We ran rev-vdW-DF2 on an ordered monolayer of the thiol C18H38S (R-SH → RS* + ½ H2, R = octadecyl) on clean cobalt (0001) surface (3.81 molecules per nm², 1 per cell) (remark: not checked against measurements; uncertain by about 0.2 μB) and found that its spin moment of the ferromagnetic slab after coating minus that before is -0.5 μB per molecule.
When an ordered monolayer of the amine C12H27N (R-NH2 → RNH2*, R = dodecyl) on bare Ni(111) (3.85 molecules per nm², 1 per cell) is calculated with BEEF-vdW on rev-vdW-DF2 geometries (remark: not checked against measurements; uncertain by about 0.2 μB), the spin moment of the ferromagnetic slab after coating minus that before is -0.2 μB per molecule.